Calculated properties

Calculations on rhombohedral HfTi3Bi3 (space group R-3) with r²SCAN yield a magnitude of the Ti quadrupole coupling constant of 22.6 MHz, a highest ν_NQR(Ti) of 4.53 MHz, a Vzz(Bi) of 24.5 ×10²¹ V/m², an electric field gradient asymmetry η at the bismuth nucleus of 0.36, a magnitude of the Bi quadrupole coupling constant of 250 MHz and a highest ν_NQR(Bi) of 41.2 MHz.

With r²SCAN+U, we obtain for monoclinic ZnV3(P2O7)2 (space group P21/c) a Vzz(Zn) of 7.33 ×10²¹ V/m², an electric field gradient asymmetry η at the zinc nucleus of 0.48, a magnitude of the Zn quadrupole coupling constant of 21.6 MHz and a highest ν_NQR(Zn) of 6.23 MHz.

With r²SCAN, we obtain for Sr3Al2HfO9 (space group P-3m1) a (ρλ)_max (worst transport axis) of 45.3 ×10⁻¹⁶ Ω m² and a spin polarization of the current of -99 %.

With r²SCAN, we obtain for monoclinic Na2Ti9O19 (space group C2/m) an electron effective mass m* of 2.00 mₑ.